Calculated properties

compound  space group  theory  volume [Å³/atom]
monoclinic VZn2Al8  C2/m  r²SCAN  15.4